With HSE06 on r2SCAN geometries, we obtain for an O atom (bonded to 1 In, 1 Ga and 1 Zn; 2.83 Å from the defect) (the higher in coupling of 2 such) at an O vacancy holding two H (charge 0; as two H on metals; the missing O was bonded to 3 In and 1 Ga; nearest metals Ga at 1.9 Å, In at 2.3 Å, In at 2.4 Å, In at 2.8 Å and In at 3.6 Å) in amorphous InGaZnO4 of low density (5.53 g/cm³) (remark: such values missed their lab check; a learned potential made the glass; includes a lasting rearrangement of the glass; the sign means little, as η is near 1) a ¹⁷O quadrupole coupling C_Q (eQV_zz/h) of 4.22 MHz.